First-principles data

| Crystal | Space group | Case | Theory | Substitution energy E_sub [eV] |
|---|---|---|---|---|
| CaHSBr | No. 186 | Cl_Br center, sublattice concentration 1/18 | GGA-PBEsol | -0.31 |
| C15 LuRh2 | Fd-3m | Ni substituting for Rh, 1 in 16 | GGA-PBEsol | 0.23 |